DFT results

Task: estimate the DFT-r2SCAN result for YVH6 in C2/m.
Answer: enthalpy of formation -0.32 eV/atom

Task: estimate the DFT-HSE06 result for Sr3PbHf4Ge4O20 in #5.
Answer: theoretical E_gap with SO coupling 4.90 eV

Q: What does G0W0 from r2SCAN give for CsSbTeO6 in #74 (start: r²SCAN)?
A: The smallest vertical quasi-particle gap at the G₀W₀ level with an r²SCAN reference is 3.75 eV and the offset of the smallest direct gap above the band gap in G0W0 starting from r2SCAN is 0.42 eV.

Q: What does DFT-r2SCAN give for CsAu3In6 in P-3m1?
A: The volume per atom is 28.1 Å³ per atom.